MgCd₂WO₆ in C2/m, no. 12 | r2SCANh | formation energy: -2.1 eV/atom
Cs₄PtI₂ in Pbam, no. 55 | GGA-PBE | formation energy: -0.9 eV/atom
CdFeO₃ in Pnma, no. 62 | r2SCAN+U | formation energy: -1.3 eV/atom
CaTlSn₂ in P4/mmm, no. 123 | r2SCAN meta-GGA | formation energy: -0.3 eV/atom
CrI₂ (chromous iodide) in I4₁/amd, no. 141 | r2SCAN+rVV10 | formation energy: -0.6 eV/atom [measured: CrI2 (phase not stated): formation enthalpy = -156.9 kJ/mol (298 K)]
La2CuPO2 in P63/mmc | GGA-PBE | formation energy: -2.4 eV/atom
GeSb4Te4 in P-3m1 | r2SCAN+rVV10 | formation energy: -0.1 eV/atom
Sr₂Mn₂NiAs₂O₂ in I4/mmm, no. 139 | r2SCAN meta-GGA | formation energy: -1.5 eV/atom
MgMn₅O₈ in I4̄m2, no. 119 | r2SCAN+U | formation energy: -2.2 eV/atom
CrSnF₄ in I4/mcm, no. 140 | r2SCAN+U | formation energy: -2.5 eV/atom
KCuAu₂S₂ in P2/c, no. 13 | r2SCAN meta-GGA | formation energy: -0.5 eV/atom
MgBeF₄ in Cmcm, no. 63 | r2SCAN0 | formation energy: -3.7 eV/atom
Mg₄N₂Se in R3̄m, no. 166 | r2SCANh | formation energy: -0.9 eV/atom
LiSbF₆ (lithium antimony hexafluoride) in R3̄, no. 148 | HSE06 hybrid DFT | formation energy: -2.6 eV/atom
EuMgHF3 in Cmc21 | r2SCAN meta-GGA | formation energy: -3.1 eV/atom
Pb₃Ta₂Sb₂O₁₃ in Cm, no. 8 | r2SCAN meta-GGA | formation energy: -2.1 eV/atom
CsCu₂ClF₅ in Cc, no. 9 | r2SCAN meta-GGA | formation energy: -1.9 eV/atom
Sc2InC in P63/mmc | r2SCAN meta-GGA | formation energy: -0.7 eV/atom
LaSc(BO3)2 in R-3 | GGA-PBE | formation energy: -3.0 eV/atom
Cs₂PtAs₂ in Cmcm, no. 63 | r2SCAN meta-GGA | formation energy: -0.4 eV/atom
La₃MnN₃ in Cmcm, no. 63 | r2SCAN meta-GGA | formation energy: -1.2 eV/atom
LiSiBO₄ in I4̄, no. 82 | r2SCAN meta-GGA | formation energy: -2.7 eV/atom
Hg₄AsSeI in R3m, no. 160 | r2SCAN+rVV10 | formation energy: -0.1 eV/atom
La₃Mn₃Fe₂O₁₂ in P1, no. 1 | r2SCAN meta-GGA | formation energy: -2.6 eV/atom